Calculated properties

Al₂BiSbTe₄ (space group P2/m, monoclinic), under 3 GPa; GGA-PBEsol; softest optical mode frequency at q = 0 (negative if unstable) -39.17 1/cm
CdHg₂S₄Zn (space group Amm2, orthorhombic); MACE-MPA-0 (machine-learned potential); GH 17.94 GPa; polycrystalline Young's modulus (Hill) 48.29 GPa; frequency of the highest optical mode at Γ in the computed cell 281.8 1/cm; Poisson's ratio from the Hill-averaged bulk and shear moduli 0.346; polycrystalline longitudinal sound velocity 3.606 km s⁻¹; speed of sound (shear waves, polycrystal) 1.748 km s⁻¹
AuC₄CuRb₂ (space group Pmmm, orthorhombic), under 1 GPa; GGA-PBEsol; volume 24 Å^3/atom
HgMgO₂ (space group R-3m, rhombohedral), uniaxial strain ε = -1% along [1-100]; DD-RSH-CAM; calculated min. direct gap 4.647 eV
CoMg₄ (space group I4/m, tetragonal); WC; softest optical mode frequency at q = 0 (negative if unstable) 160.8 1/cm
Mn2C (space group Pnnm); GGA-PBEsol; magnetic moment 0.9 μB/atom
CdSb₂Sr₂ (space group Cmc2₁, orthorhombic), uniaxial strain ε = +0.5% along [001]; GGA-PBEsol; volume 33 Å^3/atom
Na2LiTaS4 (space group P-42m); HSE; length of lattice vector a 6.906 Å; unit-cell parameter c 6.111 Å; crystallographic density Dx 2.063 g/cm³; mean distance to the closest neighbouring atom 2.447 Å; smallest first-neighbour distance of lithium 2.504 Å; longest Li bond length in the first coordination shell 2.504 Å